{"formula": "ScZrN₂", "sg": "R3̄m", "case": "C at the N position, 1/14 substitution", "xc": "DFT-PBEsol", "mean density of states in a window of roughly ±0.4 eV centred on EF [states/eV per atom]": 0.221}
{"formula": "6H-BaFeO3", "sg": "P63/mmc", "case": "Cd substituting for Fe (site 2 of 2), 1 in 6", "xc": "hybrid DFT (HSE06)", "remark": "doubtful: the cell isn't fully relaxed", "mean density of states in a window of roughly ±0.4 eV centred on EF [states/eV per atom]": 0.053, "spin polarization near the Fermi level [%]": 99.99, "net spin magnetization integrated over the cell [Bohr magnetons]": 18, "largest on-site spin moment [Bohr magnetons]": 3.984}
{"formula": "V₂Mo₂Ge₃Si₅", "sg": "Amm2", "case": "Zr at the vanadium position (next to 3 Ge and 7 Si), 1/6 substitution", "xc": "MS-B86bl", "mean density of states in a window of roughly ±0.4 eV centred on EF [states/eV per atom]": 0.341}
{"formula": "Ti3Ni2Si4", "sg": "C2/m", "case": "Fe substituting for Ni, 1 in 8", "xc": "optPBE-vdW", "mean density of states in a window of roughly ±0.4 eV centred on EF [states/eV per atom]": 0.586}
{"formula": "Zr2Nb3TaGe4", "sg": "Pm", "xc": "DFT (LDA)", "mean density of states in a window of roughly ±0.4 eV centred on EF [states/eV per atom]": 0.413}
{"formula": "Zr3CN2", "sg": "P-6m2", "xc": "DFT-PBEsol", "mean density of states in a window of roughly ±0.4 eV centred on EF [states/eV per atom]": 0.259}
{"formula": "V4MnAl", "sg": "P4/mmm", "xc": "MS0", "mean density of states in a window of roughly ±0.4 eV centred on EF [states/eV per atom]": 1.112}
{"formula": "ZrTi3N", "sg": "Pm-3m", "xc": "hybrid DFT (HSE06)", "mean density of states in a window of roughly ±0.4 eV centred on EF [states/eV per atom]": 0.752}